gaseous BiOCl⁻, doublet, anion of: chlorooxobismuth by ωB97X-D3(BJ) => q_Hirshfeld(Bi) 0.04 e, q_Hirshfeld(O) -0.59 e, q_Hirshfeld(Cl) -0.46 e, unpaired spin population on bismuth from Hirshfeld analysis 0.72, unpaired spin population on oxygen from Hirshfeld analysis 0.25, unpaired spin population on chlorine from Hirshfeld analysis 0.03
methylated amorphous SiO2 (a model of SiOCH), with 2.8 Si-CH3 and 1.4 OH per nm², reaction O-H* + MoO2Br2 → O-MoOBr2(OH)*, 1.45 nm² cell by rev-vdW-DF2//r²SCAN+rVV10 (remark: r2SCAN+rVV10 missed its lab check on barriers; one patch of a glass that a learned potential made; the slab may have a lower form) => activation energy from the adsorbed state 1.05 eV, apparent barrier (transition state vs. separated reactants) 0.43 eV
cubic magnesium oxide (space group #225), Mg-site Zr (Zr_Mg) by DFT (r2SCAN) (remark: the spin is unsure) => number of unpaired electrons per defect of charge +2 0.0, number of unpaired electrons per defect of charge +1 1, number of unpaired electrons per defect of charge 0 2, on-site magnetic moment of Zr in the +1 charge state, integrated over the PAW sphere 0.69 μ_B, on-site magnetic moment of Zr in the 0 charge state, integrated over the PAW sphere 1.27 μ_B
clean (001) face of TiSi₂ in the C54 structure, surface Ti atom (bonded to 6 Si, and to N of the adsorbate; 0.1 Å below the adsorbate-free surface's top heavy atom) beside reacted NO (split into N (on Si and Ti) and O (on Si and Ti)), 0.64 nm⁻² coverage by RPBE ΔSCF on r²SCAN+rVV10 geometries (remark: its lab check passed, but had no case like this; the thin slab distorts; the surface is metastable, as it has a lower form; other products may be lower) => ΔE_B(Ti 2p3/2) relative to the substrate line 0.51 eV
a free-standing (-111) film of 5 cation layers cut from monoclinic (P21/c) HfO2, with 4 H2O taken up on each face per 44 Å² cell by r²SCAN+rVV10 (remark: not checked against measurements; some molecules are loosely bound and turn easily; sensitive to the arrangement of H) => magnitude of the vacuum potential step across the slab 0.06 eV, Δ(E_vac − E_VBM) relative to the bare film (bulk VBM, mean of the two faces) -1.83 eV
reaction 3 TiSi(s) + SiCl4(g) → 2 TiSi2(s) + TiCl4(g) by r²SCAN+rVV10//rev-vdW-DF2 (remark: this method missed its lab check, putting depositions too far uphill) => electronic contribution to the reaction energy -0.30 eV, Gibbs free energy of reaction at 200 °C and 1 bar partial pressure of each gas -0.46 eV, Gibbs free energy of reaction at 300 °C and 1 bar partial pressure of each gas -0.49 eV, Gibbs free energy of reaction at 400 °C and 1 bar partial pressure of each gas -0.52 eV
bare Cu(111) surface, reaction MoOCl4 → MoOCl3* + Cl*, 0.88 nm² surface unit cell by r²SCAN+rVV10 (remark: not checked against measurements) => reaction energy from the separated reactants to the adsorbed products -3.20 eV
amorphous multicomponent oxide with In, Ga and Zn cations in a mole ratio of 2:2:1, O atom (bonded to 1 In and 2 Ga at 1.83 to 2.11 Å), quenched sample no. 7, free of defects by LAK on r²SCAN geometries (remark: such values missed their lab check; a learned potential made the glass) => C_Q(¹⁷O) 5.50 MHz
amorphous form of InGaZnO₄, Zn atom (bonded to 4 O; 3.93 Å from the defect) at interstitial H (charge -1; as H on metal; nearest metals Zn at 1.8 Å, In at 1.8 Å, In at 2.6 Å, In at 3.2 Å and Ga at 3.3 Å) by DFT (r2SCAN) (remark: such values missed their lab check; a learned potential made the glass; usually not the lowest form at this charge; includes a lasting rearrangement of the glass) => ⁶⁷Zn quadrupole coupling C_Q (eQV_zz/h) -14.0 MHz, quadrupolar asymmetry parameter η_Q 0.56
rutile TiO2 with 4 Te for Ti in 8 formula units, one quasi-random cell, stress-free, space group P1, the ideal rutile cell's axes a ≤ b, single domain at 0 K and fixed strain by DFT (PBEsol) (remark: the same calculation in r2SCAN+rVV10 missed its lab check; functionals give different forms of the rutile cell; the cell is polar, so this may be a frozen ferroelectric's response; undoped rutile TiO2 comes out much too soft) => ε_r along c between E = −1 and +1 MV/cm 48.6, field-induced polarisation along c at 1 MV/cm, stiffer sense 4.06 μC/cm2, dielectric energy density at 1 MV/cm along the stiffer of the ±c directions 2.00 J/cm³, induced polarization at 1 MV/cm in the softer direction along the c axis 4.37 μC/cm2, stored energy density W at E = 1 MV/cm (E ∥ c, softer sense) 2.21 J/cm³
CO* → C* + O* on Ir(111) by r²SCAN+rVV10//rev-vdW-DF2 (remark: the same calculation in rev-vdW-DF2 missed its lab check) => transition-state energy relative to the adsorbed reactant 3.24 eV, energy of the activated complex relative to the reactant in the gas phase 0.82 eV
Ba:HfO₂ in the non-polar Pbcn phase, with Ba on 3.12% of cation sites and compensating V_O on 1.56% of O sites, in-plane lattice fixed to the polar phase's (111) plane at +3% biaxial strain, most stable orientation of this phase, one Hf₃₁BaO₆₃ special quasirandom structure by HSE06 on r²SCAN+rVV10 geometries (remark: not checked against measurements) => theoretical band-gap energy (counting any defect levels) 5.8 eV
gaseous GeCl3CH2CH3 by ωB97X-D3(BJ) => net dipole moment 2.95 D
formation of Ti(N(CH₃)₂)2Cl* and AlH₃Cl* from Ti(N(CH₃)₂)2Cl₂* and AlH₃* on the Al termination of γ-TiAl(110) by harmonic transition-state theory on optB88-vdW//rev-vdW-DF2 (remark: the same calculation in rev-vdW-DF2 missed its lab check on barriers; further bonds break past the saddle) => log10 of the forward rate constant in s⁻¹ at 200 °C, per site at unit coverages 3.0, log10 of the forward rate constant in s⁻¹ at 300 °C, per site at unit coverages 4.7, log10 of the forward rate constant in s⁻¹ at 400 °C, per site at unit coverages 5.9
the reaction CNH* → NH* + C* on Ru(10-11) by harmonic transition-state theory on RPBE//rev-vdW-DF2 => log10 k_f(200 °C) in s⁻¹ 3.6, log10 k_f(300 °C) in s⁻¹ 5.2, log10 k_f(400 °C) in s⁻¹ 6.4, 300 °C reverse rate constant per site at unit coverages, log10(k/s⁻¹) -4.1
orthorhombic YAlSi (space group #63), r2SCAN cell and atomic positions, with b > c > a by HSE06 + Boltzmann transport with a constant relaxation time (remark: the same calculation in r2SCAN missed its lab check on Hall coefficients for a constant mean free path; the mean Hall coefficient's sign depends on the scattering that is assumed; so anisotropic that a polycrystal's value can lie far from the mean) => ordinary low-field Hall coefficient R_H for B ∥ a at 295 K (negative for electrons) -2.41 ×10⁻¹⁰ m³/C, low-field ordinary Hall constant at 295 K for a field applied along the b direction (positive if hole-like) -3.39 ×10⁻¹⁰ m³/C, initial slope dρ_H/dB of the ordinary Hall resistivity at 295 K for B ∥ c (negative if electron-like) 4.34 ×10⁻¹⁰ m³/C, ordinary R_H at 295 K (low-field limit, directional average, negative if electron-like) -0.486 ×10⁻¹⁰ m³/C